Calculated properties

## La<sub>2</sub>Pd<sub>2</sub>S (P-3m1), neutral point defect V<sub>S</sub>, sulfur-rich environment
r²SCAN results
energy of formation: 4.78 eV

## Ca<sub>12</sub>Mg<sub>6</sub>Sb<sub>4</sub>As<sub>2</sub>S<sub>9</sub> (C2/m), neutral point defect V<sub>S</sub>, sulfur-rich environment
r²SCAN+rVV10 results
energy of formation: 5.35 eV

## Al<sub>4</sub>As<sub>2</sub>Se<sub>3</sub> (Imm2), neutral point defect V<sub>Se</sub>, selenium-rich environment
r²SCAN results
energy of formation: 2.55 eV

## NiW<sub>4</sub>S<sub>8</sub> (P6<sub>3</sub>mc), neutral point defect V<sub>Ni</sub>, nickel-rich environment
r²SCAN results
energy of formation: -0.73 eV

## LiAcMo<sub>6</sub>Se<sub>6</sub>S<sub>2</sub> (P1), neutral point defect V<sub>S</sub>, sulfur-rich environment
r²SCAN+rVV10 results
energy of formation: 3.61 eV

## La<sub>2</sub>PdGe (P2<sub>1</sub>/m), neutral point defect V<sub>Pd</sub>, palladium-rich environment
r²SCAN results
energy of formation: 1.82 eV

## Pb<sub>3</sub>CuRu<sub>4</sub>O<sub>14</sub> (R-3m), neutral point defect V<sub>O</sub>, oxygen-rich environment
GGA-PBEsol results
energy of formation: 0.85 eV

## Ag2CuSbS4 (I-42m), neutral Cu vacancy, Cu-rich
r²SCAN results
energy of formation: 1.05 eV

## 2H-WS2 (P63/mmc), neutral S vacancy, S-rich
r²SCAN+rVV10 results
energy of formation: 3.25 eV

## Sr<sub>4</sub>Cd<sub>2</sub>As<sub>2</sub>Se<sub>3</sub> (P-3m1), neutral point defect V<sub>Se</sub>, selenium-rich environment
r²SCAN+rVV10 results
energy of formation: 5.19 eV

## Mg<sub>3</sub>WO<sub>6</sub> (R-3), neutral point defect V<sub>O</sub>, oxygen-rich environment
r²SCAN results
energy of formation: 6.19 eV

## Sc3InO6 (R3), neutral O vacancy, O-rich
r²SCAN results
energy of formation: 5.08 eV

## Mg2MnN2 (C2/m), neutral Mn vacancy, Mn-rich
r²SCAN+rVV10 results
energy of formation: 3.48 eV

## KCu<sub>7</sub>S<sub>4</sub> (P1), neutral point defect V<sub>Cu</sub>, copper-rich environment
r²SCAN results
energy of formation: -0.47 eV

## HfTiN2 (P63/mmc), neutral N vacancy, N-rich
r²SCAN results
energy of formation: 3.37 eV

## HfAl<sub>4</sub>C<sub>4</sub> (P-6m2), neutral point defect V<sub>Al</sub>, aluminum-rich environment
r²SCAN results
energy of formation: 1.21 eV

## CoHf<sub>4</sub>(AsO<sub>4</sub>)<sub>6</sub> (R-3), neutral point defect V<sub>O</sub>, oxygen-rich environment
r²SCAN+U results
energy of formation: 2.57 eV

## Zr<sub>5</sub>AgHg<sub>2</sub> (I4/mcm), neutral point defect V<sub>Hg</sub>, mercury-rich environment
r²SCAN results
energy of formation: 2.60 eV

## W<sub>2</sub>AlB<sub>2</sub> (P4/mbm), neutral point defect V<sub>Al</sub>, aluminum-rich environment
r²SCAN results
energy of formation: 2.52 eV

## Hf<sub>3</sub>AuGa (Pmn2<sub>1</sub>), neutral point defect V<sub>Ga</sub>, gallium-rich environment
r²SCAN results
energy of formation: 2.73 eV

## TaPt<sub>2</sub> (Cmcm), neutral point defect V<sub>Pt</sub>, platinum-rich environment
r²SCAN results
energy of formation: 2.00 eV

## Cs<sub>4</sub>Ti<sub>3</sub>Cl<sub>10</sub> (Cmce), neutral point defect V<sub>Ti</sub>, titanium-rich environment
r²SCAN+U results
energy of formation: 1.38 eV

## Hg<sub>3</sub>Mo<sub>8</sub>Se<sub>16</sub> (P-3m1), neutral point defect V<sub>Se</sub>, selenium-rich environment
r²SCAN+rVV10 results
energy of formation: 2.98 eV

## Ag<sub>5</sub>Ga<sub>6</sub>O<sub>12</sub> (P-3m1), neutral point defect V<sub>O</sub>, oxygen-rich environment
r²SCAN results
energy of formation: 0.12 eV